crystal & system & method & remark & result \\
\hline
amorphous InGaZnO$_4$ surface at a coverage of 6.9 OH per nm² & Si atom (in H3OSi; bonded to 2 H and O, and to O of the surface) of the adsorbed product of the step O-SiH3* + H2O → O-SiH2(OH)* + H2 (earlier: SiH3(NiPr2) binds at O-H and loses NiPr2 as HNiPr2), coverage 0.86 × 10¹⁴ cm⁻² & HSE06 ΔSCF on r²SCAN+rVV10 geometries & its lab check passed, but had no case like this; one small patch, and a learned potential made the glass; the surface is metastable, as it has a lower form; the product may have lower forms & Si 2p3/2 core-electron binding energy (CEBE) from the adsorbate-free substrate's vacuum level on a scale anchored to one measured line 106.31 eV \\
H-covered Si(100)-p(2×1) with all dimers doubly occupied (one H per dimer Si) & surface Si atom (bonded to 3 Si, and to Al of the adsorbate; 0.1 Å above the adsorbate-free surface's top heavy atom) beside the adsorbed product of the step Si-H* + AlEt3 → Si-AlEt2* + C2H6, coverage 0.85 × 10¹⁴ cm⁻² & r²SCAN ΔSCF on r²SCAN+rVV10 geometries & its lab check passed, but had no case like this; the product may have lower forms & Si 2p3/2 core-electron binding energy (CEBE) from the adsorbate-free substrate's vacuum level on a scale anchored to one measured line 103.65 eV; ΔBE(Si 2p3/2) vs. the substrate peak -0.20 eV; initial-state Si 2p3/2 chemical shift referenced to the substrate signal -0.29 eV; final-state contribution to the Si 2p3/2 core-level shift relative to the substrate peak 0.09 eV \\
clean Si-Co-Si trilayer-terminated CoSi$_2$(111) & surface Si atom (bonded to 2 Co, and to N of the adsorbate; 0.1 Å above the adsorbate-free surface's top heavy atom; one of 2 alike) beside adsorbed atomic N, coverage 0.91 × 10¹⁴ cm⁻² & PBEsol ΔSCF on r²SCAN+rVV10 geometries & its lab check passed, but had no case like this; a bond of the surface opens & Si 2p3/2 BE (vs. E$_F$, one-point calibration to experiment) 99.57 eV; ΔBE(Si 2p3/2) vs. the substrate peak -0.01 eV \\
Ge(100)-(2×1) with one OH and one H coadsorbed on each dimer in a non-alternating arrangement along the row & Si atom (in C3H9Si; bonded to 3 C, and to O of the surface) of the adsorbed product of the step O-H* + SiMe3(NMe2) → O-SiMe3* + HNMe2, coverage 0.78 × 10¹⁴ cm⁻² & HSE06 ΔSCF on r²SCAN+rVV10 geometries & its lab check passed, but had no case like this; the product may have lower forms & Si 2p3/2 core-electron binding energy (CEBE) from the adsorbate-free substrate's vacuum level on a scale anchored to one measured line 105.17 eV \\